Simulation summary

* monoclinic RbCoNbSe$_{3}$ (No. 11): r2SCAN shifted to the HSE06 gap refractive index at 589 nm (along b) 3.20, refractive index at 589 nm (at 22° from a) 2.67, refractive index at 589 nm (at 48° from c) 3.91